Simulation summary

Ru(0001)-(2×2) with 0.25 ML of O in hcp sites, O atom (bonded to C and Si) of intact adsorbed (3-aminopropyl)triethoxysilane, coverage 0.57 per nm² | RPBE ΔSCF on r²SCAN+rVV10 geometries (remark: not checked against measurements; the hole is probably overscreened in this small cell) | core-level O 1s binding-energy shift (relative to O bonded to C and Si in gaseous APTES, after adding the adsorbate-free surface's work function): 0.55 eV
overall reaction 5 Ti(C6H6)2(g) + 9 SiH2I2(g) → Ti5Si3(s) + 10 C6H6(g) + 6 SiHI3(g) + 6 H2(g) | CCSD(T) with measured sublimation enthalpies and rev-vdW-DF2's formation energy of the solid | reaction enthalpy at 298 K: -6.03 eV
clean (100)-oriented TiN surface, O atom (bonded to Mo, and to Ti of the surface) of intact adsorbed MoOCl4, coverage 0.86 per nm² | r²SCAN+rVV10 (remark: partly dissociated, with a bond stretched by over 18%; may be in another magnetic state) | bond length O-Mo: 2.00 Å | bond length O-Ti (to the surface): 1.75 Å | height above the adsorbate-free surface's top heavy atom: 2.0 Å
rutile SnO2 (P42/mnm), N on O's site next to N on O's site, charge 0, spin 1, about C2h symmetry, nucleus: Sn with 6 O at 2.06 to 2.07 Å, 3.79 Å from the atom with the most spin, mean of 4 alike | PBEsol on HSE06 geometries (remark: the isotropic part lacks core polarization) | isotropic ¹¹⁹Sn hyperfine coupling a: 9.04 MHz | axial ¹¹⁹Sn hyperfine coupling b (A∥ = a + 2b): -0.58 MHz
reaction Rh(acac)(CO)2* + H* → Rh(CO)2* + Hacac* on Rh(211) precovered with 11.2 H per nm², 1.78 nm² cell, Hacac: acetylacetone (enol), acac: acetylacetonate | harmonic transition-state theory on rev-vdW-DF2 (remark: this method missed its lab check on clean surfaces' barriers; the barrier may be too low, as DFT didn't follow the whole path; DFT didn't follow the whole path; may be too fast, as any rise to the separated fragments isn't counted) | log10 of the forward rate constant in s⁻¹ (200 °C, per site at unit coverages): 9.3 | log10 of the forward rate constant in s⁻¹ (300 °C, per site at unit coverages): 10.0 | log10 of the forward rate constant in s⁻¹ (400 °C, per site at unit coverages): 10.5
amorphous InGaZnO4, Ga atom (bonded to 4 O; 3.81 Å from the defect) at an O vacancy with one H 3.5 Å away (charge -1; as H on metal; the missing O was bonded to 3 In and 1 Ga; the metals nearest to the vacant site are In at 1.6 Å, In at 1.8 Å, In at 2.2 Å, Zn at 3.5 Å and Ga at 3.6 Å) | LAK on r²SCAN geometries (remark: such values missed their lab check; a learned potential made the glass; metals trap two of the electrons, and in HSE06 such forms are almost never as stable as charge +1; the sign means little, as η is near 1) | quadrupole coupling C_Q of ⁷¹Ga: -15.0 MHz
the gas-phase dissociative electron attachment e⁻ + VCl3(NEt2) → VCl2(NEt2) + Cl⁻ | r²SCAN-D4//ωB97X-D3(BJ) (remark: not checked against measurements; a structure keeps a stray imaginary mode) | thermochemical threshold energy at 0 K: 0.17 eV
InAl3P4 (P-43m), interstitial Ru, an ordered alloy, with the pure elements as reservoirs | HSE06 (remark: a lower state may be missing; a hybrid suits this metal reservoir poorly; not checked against measurements) | formation energy with Fermi level in mid gap: 2.02 eV | most stable charge with Fermi level in mid gap: 1 e | formation energy with Fermi level at valence band top (charge +2): 0.10 eV | formation energy with Fermi level at valence band top (charge +1): 0.82 eV | formation energy with Fermi level at valence band top (charge 0): 2.07 eV | formation energy with Fermi level at valence band top (charge -1): 4.17 eV